monoclinic C7H7NO5 (P2_1/c) was studied in r2SCAN+rVV10, where its electron density-of-states effective mass equals 4.2 m_0, its conduction-band effective DOS at 300 K equals 2.2e+20 cm^-3, its energy separation to the next conduction band equals 0.00 eV, its effective mass of holes equals 16 m_0, its mh* (DOS) equals 9.4 m_0 and its effective density of states for holes at T = 300 K equals 7.2e+20 cm^-3. tetragonal Ca2AgAl4Si3 (P-4m2) was studied in r2SCAN, where its product of resistivity and electron mean free path along the least favourable axis equals 58.6 ×10⁻¹⁶ Ω m². Within r2SCAN+rVV10, monoclinic PbHfBr6 (C2/m) is found to have a heat of formation of -1.34 eV atom⁻¹. orthorhombic Sc2NiPdGa4 (Amm2) was studied in r2SCAN, where its distance between the nearest nickel and gallium atoms equals 2.45 Å, its shortest Ga–Ga distance equals 2.49 Å, its distance between the nearest palladium and gallium atoms equals 2.53 Å, its distance between the nearest scandium and nickel atoms equals 2.72 Å and its distance between the nearest scandium and palladium atoms equals 2.75 Å. cubic perovskite rubidium calcium fluoride was studied in r2SCAN, where its main component Vzz of the EFG tensor at Rb equals 0.00 ×10²¹ V/m², its main component Vzz of the EFG tensor at Ca equals 0.00 ×10²¹ V/m², its main component Vzz of the EFG tensor at F equals 0.28 ×10²¹ V/m² and its EFG asymmetry parameter η at the F site equals 0.00. Within r2SCAN+rVV10, triclinic C14H15N5S2 (P-1) is found to have a V/N of 10.0 Å³ per atom. Within r2SCAN, orthorhombic PtCu4Au (Immm) is found to have a density of states at the Fermi level of 0.34 per eV per atom. Within r2SCAN, tetragonal Ba2NiGa7 (P-4m2) is found to have an average partial charge on barium by Bader partitioning of 1.20 e, an average partial charge on nickel by Bader partitioning of -0.41 e and an average partial charge on gallium by Bader partitioning of -0.28 e. tetragonal V4MoIr5 (P4/mmm) was studied in r2SCAN, where its real part of the dielectric function at 633 nm equals 9.5 and its imaginary part of the dielectric constant at a wavelength of 633 nm equals 37. Within HSE06, NiUS3 (Pnma) is found to have a theoretical direct gap Eg^dir of 1.16 eV. Within r2SCAN+rVV10, monoclinic La4CSeS2 (P2/m) is found to have a theoretical Eg of 0.00 eV. tetragonal Er2MgGe2 (P4/mbm) was studied in r2SCAN, where its average QTAIM atomic volume of Er equals 17.9 Å³, its average QTAIM atomic volume of Mg equals 11.5 Å³ and its average QTAIM atomic volume of Ge equals 30.2 Å³.